| Formula | Method | Remark | Density of states within about 0.2 eV of the Fermi level [states/eV per atom] |
|---|---|---|---|
| simple cubic arsenic | r2SCAN+D3(BJ) | doubtful | 0.374 |